| formula | case | functional | remark | result |
|---|---|---|---|---|
| clean tungsten (110) surface | reaction [C4H9S]* + Ru(EtCp)2 → EtCp* + [C4H9S]Ru(EtCp) (Ru(EtCp)2 = bis(ethylcyclopentadienyl)ruthenium) at a full inhibitor layer of butanethiol (bound by BuSH → C4H9S* + ½ H2; 6.1 per nm²), less one molecule per cell,, at a gas pressure of 10 Pa, in a 1.48 nm² simulation cell | transition-state theory on optB88-vdW//r2SCAN+rVV10 | not checked against measurements; from a constrained structure, not a true saddle; the reference layer relaxed to a lower form; with estimated vibrations | decadic logarithm of the rate coefficient in s⁻¹ for reaction out of the adsorbed state at 250 °C -44.9 |
| amorphous HfO2 with 6.7 OH per nm² | reaction [C4H9S]* + Y(MeCp)3 → MeCp* + [C4H9S]Y(MeCp)2 (Y(MeCp)3 = tris(methylcyclopentadienyl)yttrium) at a full inhibitor layer of butanethiol (bound by BuSH + OH* → C4H9S* + H2O; 3.3 per nm²), less one molecule per cell,, 1.19 nm² cell, gas at 10 Pa | transition-state theory on rev-vdW-DF2//r2SCAN+rVV10 | not checked against measurements; from a constrained structure, not a true saddle; one patch of a glass that a learned potential made; the constraint may raise the top; the products lie above the transition state; with estimated vibrations | decadic logarithm of the rate coefficient in s⁻¹ for reaction out of the adsorbed state at 250 °C -9.7 |
| clean copper (111) surface | reaction Ru(PhEt)(Et-chd) → Ru(PhEt)* + Et-chd* (Ru(PhEt)(Et-chd) = (1-ethyl-1,4-cyclohexadiene)(ethylbenzene)ruthenium) at a full inhibitor layer of pyridine (bound by pyridine → C5H4N* + ½ H2; 4.7 per nm²), less one molecule per cell,, at a gas pressure of 10 Pa, in a 1.48 nm² simulation cell | transition-state theory on optB88-vdW//r2SCAN+rVV10 | not checked against measurements; a higher saddle may lie on the way; a spectator ligand has slipped on or left its metal; from a constrained structure, not a true saddle; the inhibitors move aside, over an unknown barrier; with estimated vibrations | decadic logarithm of the rate coefficient in s⁻¹ for reaction out of the adsorbed state at 250 °C -16.7 |
| amorphous Al₂O₃ with 7.2 OH/nm² | reaction O-[C3H9Si]* + WOCl4 → O-WCl4(O[C3H9Si])* at a full inhibitor layer of (dimethylamino)trimethylsilane (bound by SiMe3(NMe2) + H* → SiC3H9* + C2H7N; 2.7 per nm²), at a gas pressure of 10 Pa, in a 1.11 nm² simulation cell | transition-state theory on HSE06-D3(BJ)//r2SCAN+rVV10 | not checked against measurements; one patch of a glass that a learned potential made; the slab has a lower form; with estimated vibrations | decadic logarithm of the rate coefficient in s⁻¹ for reaction out of the adsorbed state at 400 °C -0.9 |
| Ru(0001), with a quarter layer of O in hcp hollows (2×2) | reaction [C6H5N]* + Hf(NMe2)4 → NMe2* + [C6H5N]Hf(NMe2)3 (Hf(NMe2)4 = tetrakis(dimethylamido)hafnium) at a full inhibitor layer of aniline (bound by aniline → C6H6N* + ½ H2; 4.0 per nm²), less one molecule per cell,, 1.76 nm² cell, gas at 10 Pa | transition-state theory on rev-vdW-DF2//r2SCAN+rVV10 | not checked against measurements; the top may be a constrained point on the way into the layer; with estimated vibrations | decadic logarithm of the rate coefficient in s⁻¹ for reaction out of the adsorbed state at 250 °C -15.5 |
| amorphous Si₃N₄ functionalized with fluorine at 4.3 atoms/nm² and NH at 4.3 groups/nm² | reaction Hf(OtBu)4 → Hf(OtBu)3* + OtBu* (opening one of the surface's Si-N bonds; Hf(OtBu)4 = tetrakis(tert-butoxo)hafnium), at a gas pressure of 10 Pa, in a 1.16 nm² simulation cell | transition-state theory on ωB97M-V//r2SCAN+rVV10 | r2SCAN+rVV10 missed its lab check on sticking probabilities; a higher saddle may lie on the way; crowded by its periodic images; its edge-sharing tetrahedra may be unusually reactive; one patch of a glass that a learned potential made; the slab has a lower form; with estimated vibrations | decadic logarithm of the rate coefficient in s⁻¹ for reaction out of the adsorbed state at 250 °C 6.0 |
| SiO₂ (amorphous, dried, strained exposed Si, 1.4 free OH/nm²) | reaction [C6H5N]H* + Ru(EtCp)2 → [C6H5N]Ru(EtCp)* + EtCpH (Ru(EtCp)2 = bis(ethylcyclopentadienyl)ruthenium) at a full inhibitor layer of aniline (bound by aniline → C6H6N* + H*; 1.4 per nm²), less one molecule per cell,, at a gas pressure of 10 Pa, in a 1.45 nm² simulation cell | transition-state theory on ωB97M-V//r2SCAN+rVV10 | not checked against measurements; crowded by its periodic images; one patch of a glass that a learned potential made; the slab has a lower form; with estimated vibrations | decadic logarithm of the rate coefficient in s⁻¹ for reaction out of the adsorbed state at 250 °C -20.7 |
| clean molybdenum (110) surface | reaction C4H7O* + H2 → C4H8O + H* at a full inhibitor layer of butanoic acid (bound by nPrCOOH → C4H7O* + O* + ½ H2; 3.9 per nm²), at a gas pressure of 10 Pa, in a 1.54 nm² simulation cell | transition-state theory on rev-vdW-DF2//r2SCAN+rVV10 | r2SCAN+rVV10 missed its lab check on layers' densities and losses; the top comes before the co-reactant splits; with estimated vibrations | decadic logarithm of the rate coefficient in s⁻¹ for reaction out of the adsorbed state at 250 °C 12.8 |